r2SCAN meta-GGA gives a neutral vacant tungsten site in hexagonal WSi2 (W-rich limit, 27-atom supercell) (remark: doubtful: it includes the strain energy of another functional's geometry) an E_form of 2.2 eV.
PET-MAD-S 1.6 (machine-learned potential) gives a neutral hafnium antisite on the niobium site in AlNbHfC (#164) (relative to the pure elements, supercell of 32 atoms) an E_form of -0.5 eV.
PET-OMat-S (machine-learned potential) gives a neutral vacant tungsten site in AlWNbC (#186) (relative to the pure elements, supercell of 32 atoms) an E_form of 1.7 eV.
DFT (PBEsol) gives a neutral Nb-on-Pt antisite (5-fold site) in NbPt2Si3 (Pmc21) (24-atom cell, from the pure elements) (remark: doubtful: it includes the strain energy of another functional's geometry) an E_form of 2.4 eV.
DFT-LDA predicts that a neutral bismuth antisite on the tellurium site (next to 2 Bi and 1 Sb) in a sheet of BiSbTe3 (relative to the pure elements, supercell of 20 atoms) (remark: doubtful: it includes the strain energy of another functional's geometry) has an E_form of 1.0 eV.
r²SCAN+D3(BJ)-ATM predicts that a neutral vacant germanium site (site 3 of 3) in SnGe3Si2N8 (#6) (relative to the pure elements, supercell of 28 atoms) (remark: doubtful: it includes the strain energy of another functional's geometry) has an E_form of 9.1 eV.
DFT (PBE) gives a neutral Ti vacancy in TiTaC2 (Pmm2) (32-atom cell, from the pure elements) an E_form of 3.8 eV.
DFT (PBE) predicts that a neutral vacant nickel site in Ni2CoSi6 (#164) (relative to the pure elements, supercell of 36 atoms) has an E_form of 2.4 eV.
r2SCAN meta-GGA predicts that a neutral vacant germanium site in NiPdGeSi (#11) (relative to the pure elements, supercell of 32 atoms) (remark: doubtful: it includes the strain energy of another functional's geometry) has an E_form of 1.2 eV.
DFT-LDA predicts that a neutral vacant selenium site in Hf2SSeTe2 (#8) (relative to the pure elements, supercell of 36 atoms) (remark: doubtful: it includes the strain energy of another functional's geometry) has an E_form of 3.1 eV.
MACE-MPA-0 (machine-learned potential) predicts that a neutral vacant magnesium site in ZnMgGe2O6 (#146) (relative to the pure elements, supercell of 40 atoms) has an E_form of 7.6 eV.
DFT (PBE) predicts that a neutral vacant tungsten site in MoWTaP3 (#156) (relative to the pure elements, supercell of 24 atoms) (remark: doubtful: it includes the strain energy of another functional's geometry) has an E_form of 1.8 eV.
SevenNet-0 (machine-learned potential) gives a neutral vacant sulfur site in O3-CrKS2 (relative to the pure elements, supercell of 28 atoms) an E_form of 2.0 eV.
LAK predicts that a neutral vacant gallium site in Heusler GaPd2Li (relative to the pure elements, supercell of 32 atoms) (remark: doubtful: it includes the strain energy of another functional's geometry) has an E_form of 1.3 eV.
PET-OMAD-S (machine-learned potential) gives a neutral Ir vacancy in IrCu7 (P4/mmm) (32-atom cell, Cu-rich) an E_form of 1.2 eV.
PBEsol+D3(BJ) gives a neutral gallium antisite on the indium site in GaInS2 (#160) (relative to the pure elements, supercell of 28 atoms) (remark: doubtful: it includes the strain energy of another functional's geometry) an E_form of -0.3 eV.
DFT-LDA predicts that a neutral Nb-on-Mo antisite in MoNbS2Se2 (P3m1) (24-atom cell, from the pure elements) (remark: doubtful: it includes the strain energy of another functional's geometry) has an E_form of -0.7 eV.
WC gives a neutral vacant tantalum site in TaHfC2 (#166) (relative to the pure elements, supercell of 32 atoms) (remark: doubtful: it includes the strain energy of another functional's geometry) an E_form of 6.2 eV.
DFT-LDA gives a neutral germanium antisite on the gallium site in Ga2Li2SiGe (#115) (relative to the pure elements, supercell of 24 atoms) (remark: doubtful: it includes the strain energy of another functional's geometry) an E_form of 0.8 eV.
PET-OMat-S (machine-learned potential) predicts that a neutral vacant niobium site in NbZrC2 (#166) (relative to the pure elements, supercell of 28 atoms) has an E_form of 6.1 eV.
MACE-MPA-0 (machine-learned potential) gives a neutral vacant silver site in AgAu2 (#164) (Ag-rich limit, 27-atom supercell) an E_form of 0.6 eV.
DFT-LDA predicts that neutral hydrogen at an interstitial site in Ga3InB2P6 (#156) (relative to the pure elements, supercell of 36 atoms) (remark: doubtful: it includes the strain energy of another functional's geometry) has an E_form of -0.2 eV.
PET-OMat-S (machine-learned potential) gives a neutral vacant molybdenum site in MoVN2 (#194) (relative to the pure elements, supercell of 32 atoms) an E_form of 1.9 eV.
SCAN predicts that a neutral vacant germanium site (next to 1 Ge) in Ba5Ge3 (#130) (Ba-rich limit, 32-atom supercell) (remark: doubtful: it includes the strain energy of another functional's geometry) has an E_form of 0.4 eV.